CaNiGa6 in P4/mmm / BLYP / density of states N(E) averaged over approximately EF ± 0.2 eV: 0.287 states/eV per atom
Mg3Nb2O8 in No. 12, ε_[001] = -4.5%, uniaxial / HSE / calculated Eg^dir: 6.138 eV / energy difference ΔE with respect to the unstrained lattice: 11.61 meV per atom / uniaxial stress (tension positive): -6.846 GPa
K2NaP in F-43m / GGA-PBEsol (remark: doubtful) / direction-averaged optical dielectric constant: 6.838 / n_avg (long-wavelength limit, mean over directions): 2.615
antiperovskite AlCGd3, -2.4% (001) biaxial strain / HSEsol / net magnetization: 4.24 μB per atom
As4W3 in No. 139 / GGA-PBEsol / ΔHf: 0.10 eV atom⁻¹
A15 GaV3 in No. 223 / r²SCAN (remark: without LO-TO splitting) / highest Γ-point phonon frequency: 266 cm⁻¹
Na4P2Ra in No. 166, ε_[1-100] = -2%, uniaxial / r²SCAN / energy difference ΔE with respect to the unstrained lattice: 2.060 meV per atom / uniaxial stress (tension positive): -1.260 GPa
ZrNbRu in I4mm / r²SCAN / density of states N(E) averaged over approximately EF ± 0.2 eV: 0.388 states/eV per atom / mean carrier speed at the Fermi energy: 6.022 10⁵ m/s
IrNi in No. 123 / N12 / ρ0λ within the basal plane: 4.704 10⁻¹⁶ Ω m² / c-axis resistivity scaling figure of merit (ρ0λ): 5.315 10⁻¹⁶ Ω m²
FeInRh2 in No. 225 / MACE-MPA-0 (machine-learned potential) (remark: without LO-TO splitting) / highest Γ-point phonon frequency: 196 cm⁻¹
AuLa2LiO2Se2 in No. 115, +1.6% (001) biaxial strain / HSE / calculated Eg^dir: 2.116 eV
AlGaInN5Sc2 in No. 8 / GGA-PBEsol / static dielectric constant κ: 51.0
Mg2HgZnS4 in P3m1 / HISS / calculated bandgap: 2.61 eV
AlNaP2S3Se3 in No. 1 / PET-OMat-S+D3(BJ) (machine-learned potential) / volume per atom: 22.1 Å3/atom
L12 FePt3 / r²SCAN (remark: not the ground state) / calculated density: 18.09 g/cm^3 / mean nearest-neighbour distance: 2.750 Å / unit-cell parameter a: 3.889 Å / average Fe-site bond length (12 nearest neighbors): 2.750 Å [expt.: density = 18.41 g/cm³ (isoferroplatinum, calculated from X-ray cell), a = 3.858 Å (AuCu3 I type (L1_2))]
K2Rb2SSe in No. 31, +1% (010) biaxial strain / GGA-PBEsol / lowest ω_opt(Γ) (< 0 if imaginary): 43.16 cm⁻¹ / direction-averaged optical dielectric constant: 3.707 / n_avg (long-wavelength limit, mean over directions): 1.925
AuNb3 in No. 223, +1% (110) biaxial strain, out-of-plane dimension fixed / PET-MAD-S 1.6 (machine-learned potential) / energy difference ΔE with respect to the unstrained lattice: 3.632 meV per atom / average in-plane stress (tensile positive): 3.211 GPa
Fe2PbO4 in Fd-3m / HSE (remark: not the ground state) / ΔHf: -1.39 eV atom⁻¹
Al2Co3Ge in No. 65, lattice fixed to that of Co3Ga2Ge / HSE / density of states N(E) averaged over approximately EF ± 0.2 eV: 0.263 states/eV per atom / DOS spin polarization near EF: 2.42 % / largest atomic spin magnetic moment: 0.996 Bohr magnetons
Ag3Co2Ti3 in No. 189 / SG4 / calculated bandgap: 0.00 eV
Al2Ga2N3Sb in No. 35 / r²SCAN / lowest ω_opt(Γ) (< 0 if imaginary): 101.1 cm⁻¹
HgMgTe4Zn2 in No. 115 / HSE / calculated Eg^dir: 1.590 eV
Ca2H4Pt in No. 139 / mBEEF (remark: doubtful: the gap is so narrow that the bands may be inverted) / effective mass of electrons: 0.17 mₑ
Ge2Zr in No. 63 / HSE / calculated bandgap: 0.00 eV [expt.: band gap = 0 eV (oC12 (ZrSi2), a metal, no gap)]